[rVV10+U] YNi3Zn2 (Cmmm): density of electronic states g(E) within roughly 0.4 eV on either side of the Fermi level = 0.532 states/eV per atom
[r2SCAN+SOC] Ca3Ag2Al7 (R-3m), cadmium-on-silver substitution, 1 out of 8: density of electronic states g(E) within roughly 0.4 eV on either side of the Fermi level = 0.356 states/eV per atom
[OFR2] rhombohedral MoB2, bromine-on-boron substitution (site 1 of 2), 1 out of 16: density of electronic states g(E) within roughly 0.4 eV on either side of the Fermi level = 0.288 states/eV per atom
[r2SCAN+SOC] Sr2Pt3InGe4 (P-4m2), neutral platinum-site vacancy (5-fold site), 30-atom supercell: density of electronic states g(E) within roughly 0.4 eV on either side of the Fermi level = 0.393 states/eV per atom
[HSE03] YScInAl (P4mm), neutral Sc vacancy, 32-atom cell: density of electronic states g(E) within roughly 0.4 eV on either side of the Fermi level = 0.492 states/eV per atom
[GGA-PBEsol] La2Al2PbGe3 (P3m1): density of electronic states g(E) within roughly 0.4 eV on either side of the Fermi level = 0.518 states/eV per atom, Voigt–Reuss–Hill shear modulus = 20.04 GPa, Young's modulus E in the Hill approximation = 54.43 GPa, maximum zone-centre vibrational frequency of the computational cell = 285.8 cm^-1, energy relative to the composition-weighted average of LaAlGe2 and LaAlPb2 in their P-3m1 forms = 39.43 meV atom⁻¹, Hill-averaged Poisson ratio = 0.358
[HSE] Zr2PdGa (P4/mmm): density of electronic states g(E) within roughly 0.4 eV on either side of the Fermi level = 0.631 states/eV per atom, Voigt–Reuss–Hill shear modulus = 35.25 GPa, Young's modulus E in the Hill approximation = 96.63 GPa, stiffness matrix element C11 = 134.4 GPa, stiffness matrix element C12 = 111.7 GPa, stiffness matrix element C13 = 115.6 GPa
[HISS] orthorhombic RuB2, phosphorus-on-boron substitution, 1 out of 16: density of electronic states g(E) within roughly 0.4 eV on either side of the Fermi level = 0.174 states/eV per atom